Computed values

Task: estimate the AM05 result for CaHg2Zn2S5 [R3m] (remark: doubtful: it includes the strain energy of another functional's geometry).
Answer: formation energy -0.7 eV/atom

Q: What does DFT-LDA give for Co1 P1 Se1 [Pmn2₁] (remark: doubtful: it includes the strain energy of another functional's geometry)?
A: The formation energy is -0.6 eV/atom.

Task: estimate the GGA-PBEsol result for Ga1 La1 Ni1 [P4/nmm].
Answer: formation energy -0.5 eV/atom

Task: estimate the r2SCAN meta-GGA result for Li1 Nb1 Os1 Si1 [F-43m].
Answer: formation energy -0.5 eV/atom

Q: What does MS0 give for Cd1 Ge2 Mg1 P4 [I-4]?
A: The formation energy is -0.3 eV/atom.

Task: estimate the PET-MAD-S 1.6 (machine-learned potential) result for Nb1 Ru4 Ti3 [Pmmm].
Answer: formation energy -0.7 eV/atom

Q: What does HSE06 hybrid DFT give for Rh1 Ta1 [P4/nmm] (remark: doubtful: it includes the strain energy of another functional's geometry)?
A: The formation energy is -0.6 eV/atom.

Task: estimate the HSE06 hybrid DFT result for TiTa2Mo [F-43m].
Answer: formation energy 0.0 eV/atom

Task: estimate the r2SCAN+D3(BJ)-ATM result for Ca4 Ge1 O8 Sr2 [I4/mmm] (remark: doubtful: it includes the strain energy of another functional's geometry).
Answer: formation energy -2.9 eV/atom

Q: What does r2SCAN meta-GGA give for Ba1 Ga1 Ge1 Zn2 [I4mm]?
A: The formation energy is -0.4 eV/atom.

Q: What does r2SCAN meta-GGA give for As3 In8 P4 Sb1 [P3m1]?
A: The formation energy is -0.3 eV/atom.

Q: What does MS2 give for LaTi2Ir2 [I4/mmm]?
A: The formation energy is -0.7 eV/atom.

Q: What does vdW-DF2 give for Ag1 Cu1 S1 [P6₃/mmc]?
A: The formation energy is -0.1 eV/atom.

Task: estimate the TM result for LaRhP [P63/mmc].
Answer: formation energy -1.2 eV/atom

Q: What does RPA@r2SCAN give for CaMgScIn [F-43m]?
A: The formation energy is -0.2 eV/atom.

Task: estimate the SCAN+rVV10 result for SbBiTeSe2 [Cm].
Answer: formation energy -0.2 eV/atom

Q: What does DFT-LDA give for Zr2Zn3Ge [Pmm2]?
A: The formation energy is -0.5 eV/atom.

Task: estimate the r2SCAN meta-GGA result for Ga3 In1 Y4 [P4/mmm].
Answer: formation energy -0.6 eV/atom

Q: What does HSE06 hybrid DFT give for Al3 Ir1 Mo3 Rh1 [P3m1] (remark: doubtful: it includes the strain energy of another functional's geometry)?
A: The formation energy is -0.4 eV/atom.

Task: estimate the rVV10 result for Bi2 S2 Te1 [C2/m] (remark: doubtful: it relaxed to a cell whose proportions differ from the given one's by over 8%).
Answer: formation energy -0.3 eV/atom

Q: What does rev-vdW-DF2 give for C1 Ge1 Pt2 Ti2 [R3m]?
A: The formation energy is -0.1 eV/atom.

Task: estimate the GAM result for Sc1 Sr1 Te4 Y1 [P2/m].
Answer: formation energy -1.0 eV/atom

Q: What does revTPSS give for Al1 O6 Pb2 Ta1 [Fm-3m]?
A: The formation energy is -2.2 eV/atom.

Task: estimate the MACE-MPA-0 (machine-learned potential) result for Al5 Pd1 Y1 [P4/mmm].
Answer: formation energy -0.5 eV/atom

Q: What does PET-OMAD-S (machine-learned potential) give for Zr3Ti3Te4 [Amm2] (remark: doubtful: it includes the strain energy of another functional's geometry)?
A: The formation energy is -0.6 eV/atom.

Q: What does PET-MAD-S 1.6 (machine-learned potential) give for Ca2 P1 Sb1 Sn2 [P4mm]?
A: The formation energy is -0.7 eV/atom.

Q: What does r2SCAN meta-GGA give for Fe2 I1 Li1 O6 [R3]?
A: The formation energy is -1.2 eV/atom.

Task: estimate the DFT-LDA result for Ag1 Hg1 P1 Te4 [Pc] (remark: doubtful: it includes the strain energy of another functional's geometry).
Answer: formation energy 0.1 eV/atom

Q: What does r2SCAN+D3(BJ) give for Pt3 S1 Se4 Te1 [Cm]?
A: The formation energy is -0.4 eV/atom.

Task: estimate the HSE06 hybrid DFT result for P3 Sn1 [Pmm2].
Answer: formation energy 0.2 eV/atom

Q: What does r2SCAN meta-GGA give for Be4 Cd1 S2 Se3 [Imm2]?
A: The formation energy is -0.9 eV/atom.

Task: estimate the DFT-LDA result for Hf1 Se2 [P2₁/c].
Answer: formation energy -1.2 eV/atom